Simulation summary

Calculations on the metathesis reaction TiF4 + TiCl4 → TiClF3 + TiCl3F in the gas phase with r2SCAN-D4 on a saddle from the learned potential OrbMol-v2 (remark: not checked against measurements; DFT didn't confirm this saddle) yield a transition-state electronic energy relative to the separated reactants (singlet path, step 2 of 2) of -16.3 kJ/mol. Calculations on an O atom (bonded to 2 In and 1 Zn; 3.05 Å from the defect) at interstitial H (charge +1; as a hydroxyl; nearest metals Zn at 2.4 Å, In at 2.5 Å, Zn at 2.7 Å, In at 2.7 Å and Ga at 3.0 Å) in amorphous InGaZnO_x (In/Ga/Zn molar ratio 2/1/3) with DFT (r2SCAN) (remark: such values missed their lab check; a learned potential made the glass; includes a lasting rearrangement of the glass) yield a quadrupole coupling C_Q of ¹⁷O of 5.41 MHz and a field-gradient asymmetry η of 0.21. Calculations on Mg on C's site next to Si on C's site in C (space group Fd-3m) (in its lowest form at each charge) with hybrid DFT (HSE06) yield a lowest principal value of the elastic dipole (positive if it expands the crystal) (charge -1, Fermi level at the valence band top) of 34.2 eV, a middle principal value of the elastic dipole (positive if it expands the crystal) (charge -1, Fermi level at the valence band top) of 54.5 eV and a highest principal value of the elastic dipole (positive if it expands the crystal) (charge -1, Fermi level at the valence band top) of 57.1 eV. Calculations on a Pd(Y) center in rhombohedral YOF (space group R-3m) (in the growth that favours it most, with chemical potentials relative to the elements of -0.08 eV for Pd and -8.27 eV for Y) with r2SCAN with HSE06 band edges (remark: not checked against measurements) yield a formation energy with Fermi level at valence band top (charge +1) of 1.27 eV, a formation energy with Fermi level at valence band top (charge 0) of 2.93 eV, a formation energy with Fermi level at valence band top (charge -1) of 4.71 eV, a formation energy with Fermi level at valence band top (charge -2) of 8.84 eV, a formation energy with Fermi level at valence band top (charge -3) of 13.86 eV and a formation energy with Fermi level in mid gap of 1.39 eV.